HSE12s predicts that L12 NbIr3 has a density of states within about 0.4 eV of the Fermi level of 0.255 states/eV per atom.
HSE06 hybrid DFT gives CuAuAgIn2Sn (Pmm2, orthorhombic) a density of states within about 0.4 eV of the Fermi level of 0.303 states/eV per atom and an energy of mixing from Au2AgIn2Sn and Cu2AgIn2Sn in the P-4m2 structure of 3.873 meV/atom.
r2SCAN+D3(BJ) gives a substitutional Nb impurity at the W site (Nb_{W}) (next to 11 Pd and 1 W) in W3Pd13 (Amm2, orthorhombic) (1 of 6 replaced) a density of states within about 0.4 eV of the Fermi level of 0.695 states/eV per atom.
GGA-PBEsol predicts that a substitutional Mg impurity at the Ti site (Mg_{Ti}) in TiRhAs (P31m, trigonal) (1 of 9 replaced) has a density of states within about 0.4 eV of the Fermi level of 0.743 states/eV per atom.
rVV10 predicts that a substitutional Bi impurity at the Pt site (Bi_{Pt}) (site 3 of 3) in VPt3Se5Te3 (P3m1, trigonal) (1 of 9 replaced) has a density of states within about 0.4 eV of the Fermi level of 0.479 states/eV per atom, a spin polarisation near the Fermi level of 39.98 %, a net spin moment of the cell of 4.424 μB and a largest spin moment on one atom of 1.697 μB.
HSE06 hybrid DFT gives a neutral vacancy on the Ir sublattice (V_{Ir}) in Ca2Ir3Si (R-3m, rhombohedral) (periodic cell with 24 atoms) a density of states within about 0.4 eV of the Fermi level of 0.364 states/eV per atom.
HSEsol gives a substitutional Cl impurity at the S site (Cl_{S}) in AuCu2GaS4 (I-42m, tetragonal) (1 of 16 replaced) a density of states within about 0.4 eV of the Fermi level of 0.432 states/eV per atom.
rSCAN gives CuAl5 (P-3m1, trigonal) a density of states within about 0.4 eV of the Fermi level of 0.373 states/eV per atom.